Simulation summary

orthorhombic CuLuS₂ (#62) by DFT-r2SCAN -> isochoric specific heat at 298 K 0.306 J/(g K)